First-principles data

ZrN (space group P-6m2)
functional: PET-OMAD-S (machine-learned potential)
formation energy: -1.57 eV/atom
observed: ZrN (fcc metal lattice, Fm-3m): formation enthalpy -365.3 kJ/mol (298 K)

Al6RhCo (space group P-6m2, hexagonal)
functional: PET-OMat-S (machine-learned potential)
formation energy: -0.52 eV/atom

FeCoAl2As2 (space group R-3m)
functional: MACE-MPA-0 (machine-learned potential)
formation energy: -0.27 eV/atom

CoRu2Ni (space group P-6m2, hexagonal)
functional: GGA-PBE
remark: doubtful: it includes the strain energy of another functional's geometry
formation energy: 0.16 eV/atom

Cu2Sb2Te5 (space group P-3m1)
functional: LDA
remark: doubtful: it includes the strain energy of another functional's geometry
formation energy: -0.02 eV/atom

Co7Fe2Y2Sm (space group R-3m, rhombohedral)
functional: GGA-PBE
formation energy: -0.15 eV/atom

Sn4Ge3Si5 (space group Cm, monoclinic)
functional: SevenNet-l3i5 (machine-learned potential)
formation energy: 0.19 eV/atom

Co3Ag (space group P-6m2)
functional: r²SCAN
remark: doubtful: it includes the strain energy of another functional's geometry
formation energy: 0.27 eV/atom

Ti3HfO8 (space group I4/mmm, tetragonal)
functional: r²SCAN
formation energy: -3.19 eV/atom

Bi2Ag3PS6 (space group P-3m1, trigonal)
functional: PBE+D3(BJ)
remark: doubtful: it includes the strain energy of another functional's geometry
formation energy: -0.21 eV/atom

ZnSc2SiO6 (space group P2_1/c, monoclinic)
functional: LDA
remark: doubtful: it includes the strain energy of another functional's geometry
formation energy: -3.33 eV/atom

GeSi3O8 (space group P3m1, trigonal)
functional: r²SCAN
remark: doubtful: it includes the strain energy of another functional's geometry
formation energy: -2.66 eV/atom